Simulation summary

Crystal, Space group, Functional, Net magnetic moment [μB/atom]
TlNiRhCl6, #162, HSE, 0.22